First-principles data

Calculations on BiScF6 (space group R-3) with r2SCAN shifted to the HSE06 gap yield a lowest photon energy with direct absorption coefficient α_dir ≥ 1 μm⁻¹ of 6.89 eV, a calculated onset energy in excess of the band gap E_g of 0.08 eV, a lowest photon energy with direct absorption coefficient α_dir ≥ 10 μm⁻¹ of 7.09 eV, an absorption coefficient at 589 nm from direct transitions of 0.00 per μm and a theoretical maximum power conversion efficiency of a 0.5 μm thick solar cell from direct absorption of 0.0 %.
With r²SCAN, we obtain for V₆SiC₃ (space group P2₁/m) a cell volume per atom of 10.8 Å³/atom.
Calculations on Ca₃PdAg₃ (space group C2/m) with r²SCAN yield a distance between the nearest palladium and silver atoms of 2.72 Å, a d_NN(Ag–Ag) of 2.79 Å, a distance between the nearest calcium and palladium atoms of 2.99 Å and a distance between the nearest calcium and silver atoms of 3.08 Å.
Calculations on Ba2Zn2As3 (space group C2/m) with r2SCAN+rVV10 yield a 11 component of the elastic stiffness tensor in Voigt notation of 107 GPa, a 12 component of the elastic stiffness tensor in Voigt notation of 25.0 GPa, a 13 component of the elastic stiffness tensor in Voigt notation of 26.9 GPa, a 22 component of the elastic stiffness tensor in Voigt notation of 96.6 GPa, a 23 component of the elastic stiffness tensor in Voigt notation of 35.0 GPa and a 33 component of the elastic stiffness tensor in Voigt notation of 83.3 GPa.